Simulation summary

[DFT (PBEsol)] zinc-blende ZnSe (space group F-43m), Sb on Zn's site, charge +1 (remark: from a small supercell, whose images affect the defect strongly): distance from Sb to Se (the 4 nearest Se) = 2.73 Å, stretching force constant between Sb and Se (the 4 nearest Se) = 4.4 eV/Å²